Calculated properties

| Formula | System | Theory | Remark | Result |
|---|---|---|---|---|
| a-In–Ga–Zn–O with cation ratio In:Ga:Zn = 1:3:2 | Zn atom (neighbours O at 1.86 and 1.89 Å; nearest metal Ga at 2.79 Å; 1.39 Å from the defect) at an O vacancy with one H 3.9 Å away (charge 0; as H on metal; the missing O was bonded to 2 Ga and 1 Zn; the metals nearest to the vacant site are Zn at 1.4 Å, Ga at 1.9 Å, Ga at 2.3 Å, Zn at 3.1 Å and Zn at 3.7 Å) | LAK on r2SCAN geometries | a learned potential made the glass; this form is never the stable one in HSE06 | net s spin on the atom (in its PAW sphere) 0.041 electrons; net p spin on the atom (in its PAW sphere) 0.057 electrons; net d spin on the atom (in its PAW sphere) 0.019 electrons |
| amorphous In-Zn oxide (In:Zn = 1:2) | Zn atom (neighbours O at 1.92, 1.93 and 1.95 Å; nearest metal In at 2.86 Å; 1.81 Å from the defect) at an O vacancy with one H 2.4 Å away (charge 0; as H on metal; the missing O was bonded to 2 In and 1 Zn; the metals nearest to the vacant site are In at 1.8 Å, Zn at 1.8 Å, In at 2.4 Å, In at 3.1 Å and Zn at 3.7 Å) | LAK on r2SCAN geometries | a learned potential made the glass; this form is never the stable one in HSE06 | net s spin on the atom (in its PAW sphere) 0.023 electrons; net p spin on the atom (in its PAW sphere) 0.046 electrons; net d spin on the atom (in its PAW sphere) 0.014 electrons |
| a-In–Ga–Zn–O with cation ratio In:Ga:Zn = 2:3:1 | Ga atom (neighbours O at 1.84, 1.87 and 1.98 Å; nearest metal Zn at 2.62 Å; 2.44 Å from the defect) with the most spin in its sphere at an O vacancy holding one H (charge 0; as H on metal; the missing O was bonded to 3 In; nearest metals In at 2.0 Å, In at 2.1 Å, Ga at 2.4 Å, In at 2.6 Å and Ga at 3.1 Å) | r²SCAN | a learned potential made the glass; it may ionize in a larger cell; this form is never the stable one in HSE06 | net s spin on the atom (in its PAW sphere) 0.140 electrons; net p spin on the atom (in its PAW sphere) 0.116 electrons; net d spin on the atom (in its PAW sphere) 0.005 electrons |
| a-In–Ga–Zn–O with cation ratio In:Ga:Zn = 2:1:2 | H atom (neighbours Zn at 1.64 Å (which has 3 O), Ga at 1.66 Å (4 O), In at 2.23 Å (4 O); nearest O at 2.33 and 2.48 Å) at an O vacancy with one H 3.6 Å away (charge 0; as H on metal; the missing O was bonded to 1 In, 1 Ga and 1 Zn; the metals nearest to the vacant site are In at 1.9 Å, In at 2.0 Å, In at 2.1 Å, In at 3.3 Å and In at 3.8 Å) | r²SCAN | a learned potential made the glass; this form is never the stable one in HSE06 | net s spin on the atom (in its PAW sphere) 0.005 electrons |